Computed values

Mo3Te4 (10-11) (space group R-3, no. 148) by r2SCAN+rVV10 → work function Φ 5.05 eV